| formula | symmetry | theory | result |
|---|---|---|---|
| IrNi3Ag6Al2 | P3m1 | LDA (VWN) | density of states within about 0.4 eV of the Fermi level 0.625 states/eV per atom |
| W2VO6 | P42/mnm, no. 136 | PBEsol+SOC | density of states within about 0.4 eV of the Fermi level 0.457 states/eV per atom; largest spin moment on one atom 1.601 μB; largest orbital moment on one atom, in size 0.057 μB |